Calculated properties

Formula	Symmetry	System	Theory	Result
Cu2ZnI4	No. 111	neutral Cu self-interstitial, periodic cell with 28 atoms	PBEsol+D3(BJ)	total spin moment ms of the cell 0.926 μB; maximum atom-resolved spin moment 0.175 μB
HfPdSb	Pnma	Bi substituting for Sb, 1 in 8	DFT (r2SCAN)	lattice constant a 6.604 Å; unit cell dimension b 4.446 Å; cell parameter along the c axis 7.969 Å; average distance from the dopant site to its 9 nearest neighbors 2.926 Å; change in average atomic volume 0.871 %